Simulation summary

At the LAK on r²SCAN geometries level, an In atom (neighbours O at 2.07, 2.10, 2.11, 2.23, 2.41 and 2.54 Å; nearest metal In at 3.13 Å; 5.54 Å from the defect) at an O vacancy holding one H (charge 0; as H on metal; the missing O was bonded to 3 In; nearest metals In at 2.3 Å, In at 2.3 Å, In at 3.0 Å, Zn at 3.2 Å and Ga at 3.2 Å) in amorphous InGaZnO4 of low density (4.75 g/cm³) (remark: not checked against measurements; a learned potential made the glass; the isotropic part lacks core polarization; this form is never the stable one in HSE06) shows an isotropic part of the ¹¹⁵In hyperfine tensor of 56.3 MHz, a smallest-magnitude eigenvalue of the In-115 hyperfine matrix of 54.8 MHz, a middle eigenvalue of the In-115 hyperfine matrix (ordered by magnitude) of 56.5 MHz and a largest-magnitude principal value of the ¹¹⁵In hyperfine tensor of 57.5 MHz.

At the LAK on r²SCAN geometries level, an In atom (neighbours O at 2.04, 2.09, 2.12, 2.16 and 2.17 Å; nearest metal Zn at 3.00 Å; 3.94 Å from the defect) at an O vacancy holding one H (charge 0; as H on metal; the missing O was bonded to 3 In and 1 Zn; nearest metals Zn at 1.9 Å, In at 2.0 Å, In at 2.3 Å, In at 2.6 Å and Zn at 3.7 Å) in amorphous In-Ga-Zn oxide (In:Ga:Zn = 1:1:2) (remark: not checked against measurements; a learned potential made the glass; it may ionize in a larger cell; the isotropic part lacks core polarization; this form is never the stable one in HSE06) shows an isotropic part of the ¹¹⁵In hyperfine tensor of 165 MHz, a smallest-magnitude eigenvalue of the In-115 hyperfine matrix of 159 MHz, a middle eigenvalue of the In-115 hyperfine matrix (ordered by magnitude) of 160 MHz and a largest-magnitude principal value of the ¹¹⁵In hyperfine tensor of 175 MHz.

At the HSE06 on r²SCAN geometries level, an In atom (neighbours O at 2.00, 2.13, 2.15, 2.17 and 2.17 Å; nearest metal Zn at 2.98 Å; 4.38 Å from the defect) at an O vacancy holding one H (charge 0; as H on metal; the missing O was bonded to 3 In; nearest metals In at 2.1 Å, In at 2.2 Å, In at 2.8 Å, In at 2.9 Å and In at 3.5 Å) in amorphous In-Zn-O with In:Zn = 2:1 (remark: not checked against measurements; a learned potential made the glass; the structure isn't a minimum in HSE06; this method's Ga and In couplings were 30 to 70% too small in two measured radicals; the isotropic part lacks core polarization; this form is never the stable one in HSE06) shows an isotropic part of the ¹¹⁵In hyperfine tensor of -33.8 MHz, a smallest-magnitude eigenvalue of the In-115 hyperfine matrix of -32.5 MHz, a middle eigenvalue of the In-115 hyperfine matrix (ordered by magnitude) of -33.7 MHz and a largest-magnitude principal value of the ¹¹⁵In hyperfine tensor of -35.0 MHz.

At the LAK on r²SCAN geometries level, an In atom (neighbours O at 2.07, 2.09, 2.12, 2.13 and 2.16 Å; nearest metal In at 3.16 Å; 5.01 Å from the defect) at an O vacancy holding one H (charge 0; as H on metal; the missing O was bonded to 2 Ga and 1 Zn; nearest metals Ga at 2.0 Å, Zn at 2.0 Å, Ga at 2.1 Å, Ga at 3.4 Å and Zn at 3.9 Å) in amorphous In-Ga-Zn-O (In:Ga:Zn = 1:3:2) (remark: not checked against measurements; a learned potential made the glass; the isotropic part lacks core polarization; this form is never the stable one in HSE06) shows an isotropic part of the ¹¹⁵In hyperfine tensor of 157 MHz, a smallest-magnitude eigenvalue of the In-115 hyperfine matrix of 153 MHz, a middle eigenvalue of the In-115 hyperfine matrix (ordered by magnitude) of 153 MHz and a largest-magnitude principal value of the ¹¹⁵In hyperfine tensor of 166 MHz.

According to r2SCAN, an In atom (neighbours O at 2.05, 2.06, 2.13, 2.17 and 2.20 Å; nearest metal In at 3.38 Å; 5.12 Å from the defect) at an O vacancy with one H 2.7 Å away (charge 0; as H on metal; the missing O was bonded to 1 In, 1 Ga and 2 Zn; the metals nearest to the vacant site are Ga at 1.7 Å, In at 2.0 Å, Zn at 2.8 Å, Zn at 3.0 Å and Zn at 3.0 Å) in amorphous In-Ga-Zn-O (In:Ga:Zn = 3:1:2) (remark: not checked against measurements; a learned potential made the glass; it may ionize in a larger cell; this method's Ga and In couplings were 30 to 70% too small in two measured radicals; the isotropic part lacks core polarization; this form is never the stable one in HSE06) has an isotropic part of the ¹¹⁵In hyperfine tensor of 109 MHz, a smallest-magnitude eigenvalue of the In-115 hyperfine matrix of 106 MHz, a middle eigenvalue of the In-115 hyperfine matrix (ordered by magnitude) of 106 MHz and a largest-magnitude principal value of the ¹¹⁵In hyperfine tensor of 115 MHz.

According to HSE06 on r²SCAN geometries, an In atom (neighbours O at 2.10, 2.10, 2.12, 2.22 and 2.26 Å; nearest metal Zn at 3.04 Å; 5.07 Å from the defect) at an O vacancy with one H 2.9 Å away (charge 0; as H on metal; the missing O was bonded to 2 In, 1 Ga and 1 Zn; the metals nearest to the vacant site are Ga at 1.6 Å, In at 2.2 Å, In at 2.3 Å, Zn at 2.4 Å and Ga at 3.2 Å) in amorphous In-Ga-Zn oxide (In:Ga:Zn = 3:1:1) (remark: not checked against measurements; a learned potential made the glass; the structure isn't a minimum in HSE06; it may ionize in a larger cell; this method's Ga and In couplings were 30 to 70% too small in two measured radicals; the isotropic part lacks core polarization; this form is never the stable one in HSE06) has an isotropic part of the ¹¹⁵In hyperfine tensor of 44.2 MHz, a smallest-magnitude eigenvalue of the In-115 hyperfine matrix of 43.6 MHz, a middle eigenvalue of the In-115 hyperfine matrix (ordered by magnitude) of 43.7 MHz and a largest-magnitude principal value of the ¹¹⁵In hyperfine tensor of 45.3 MHz.